First-principles data

When BaAu2Ge2 (space group P4/nmm) is calculated with DFT-r2SCAN, the volume per atom is 23 Å³ per atom.

We ran DFT-r2SCAN on Nb2NiP (space group P21/m) and found that its volume per atom is 14 Å³ per atom.

We ran r2SCAN+U on UWO5 (space group P2221) and found that its volume per atom is 14 Å³ per atom.

When CuInAt4 (space group I-4) is calculated with r2SCAN+rVV10, the volume per atom is 40 Å³ per atom.

When ScTaRh2Sb2 (space group Pmn21) is calculated with DFT-r2SCAN, the volume per atom is 20 Å³ per atom.

When Cr2FeRhN (space group Pmm2) is calculated with DFT-r2SCAN, the volume per atom is 12 Å³ per atom.

When Sr2Au3Sn6 (space group P-62m) is calculated with DFT-r2SCAN, the volume per atom is 27 Å³ per atom.

We ran DFT-r2SCAN on Y2C2Te (space group C2/c) and found that its volume per atom is 20 Å³ per atom.

When MgNi2Ge2 (space group I4/mmm) is calculated with DFT-r2SCAN, the volume per atom is 15 Å³ per atom.

When PbHgPuBr6 (space group P312) is calculated with r2SCAN+rVV10, the volume per atom is 35 Å³ per atom.

When Mg6IrGa2 (space group P-62m) is calculated with DFT-r2SCAN, the volume per atom is 19 Å³ per atom.

When Rb2Cl13 (space group P-1) is calculated with r2SCAN+rVV10, the volume per atom is 30 Å³ per atom.

When Cs2RbCo2F7 (space group Imm2) is calculated with r2SCAN+U, the volume per atom is 17 Å³ per atom.

We ran DFT-r2SCAN on MgPd4Au3 (space group I4/mmm) and found that its volume per atom is 16 Å³ per atom.

When Y8P3NTe4 (space group R-3m) is calculated with DFT-r2SCAN, the volume per atom is 25 Å³ per atom.

When LaPd2GaGe (space group P4/nmm) is calculated with DFT-r2SCAN, the volume per atom is 19 Å³ per atom.